DFT results

* tetragonal Al2BInN4 in P-42m, #111, P = 5 GPa: PET-OMAD-S+D3(BJ) (machine-learned potential) V/N 9.9 Å3/atom